DFT results

crystal; space group; system; theory; remark; magnetic moment [μB/atom]; expt.
CoAg3; #65; -; vdW-DF-C09; -; 0.4; -
CoPd3; #221; on the lattice of Pd3Ir; PW91; -; 0.8; unstrained CoPd3 (phase not stated): saturation moment per atom = 0.84 μB
TaWCo6; #187; +1% biaxial strain in the (10-10) plane; PBE; -; 0.3; -
SrFe2PbO6; P4/mmm; at 2 GPa; LDA; -; 0.6; -
FeCo3; #221; -; r²SCAN; -; 2.0; -
Co2PtPd; #65; +2% uniaxial strain along [001]; PBE; -; 1.1; -
SrCaTiMnO6; #47; -; PBE+U; -; 0.3; -
CoPd2Ni; #65; -; revPBE; -; 0.8; -
Ba2NiZn2F10; C2/m; -; PBE+U; -; 0.0; -
ZrWNi; Imma; spins ferromagnetic; PBEsol; -; 0.0; -
TiCrN2; #156; +1.5% uniaxial strain along [0001], other dimensions held; PBE; -; 0.6; -
LiMnF3; #198; -; PW91; not the ground state; 1.0; -
fcc nickel; -; -; PBE; -; 0.7; saturation moment per atom = 0.6 μB (bulk)
NiBr3; #148; on the lattice of CrBr3; LDA; -; 0.2; -
MnFe2PdNi8; #47; -; LDA; -; 1.1; -
H2MnO2; #12; +2% uniaxial strain along [100]; LAK; -; 0.0; -
double perovskite Ba2CoMoO6; -; at 10 GPa; r²SCAN; -; 0.3; -
RhNiAuZn; #216; -; r²SCAN; -; 0.2; -
Zr4Mo5Fe3; #12; -; PBE; -; 0.3; -
chromium monocarbide; #187; on the lattice of MoC; PBE; -; 0.0; -
CsCo2Ta3O10; P4/mmm; -; r²SCAN; -; 0.4; -
MoVP2I2; P-6m2; at 0.5 GPa; HSEsol; doubtful; 0.5; -
Cs3Ni2ZnF9; #194; -; r²SCAN; -; 0.3; -
FeAlF5; Immm; +1.5% uniaxial strain along [010]; PBEsol; -; 0.6; -